Computed values

Within GGA-PBEsol, the (1 0 0) surface of NiRuSi4 [C2/m] (18.6 Å film) is found to have a D(E) averaged from about 0.2 eV below to about 0.2 eV above EF of 0.311 states/eV per atom.

In [I4/mmm] was studied in GGA-PBE, where its D(E) averaged from about 0.2 eV below to about 0.2 eV above EF equals 0.449 states/eV per atom and its average Fermi velocity equals 15.33 10⁵ m/s.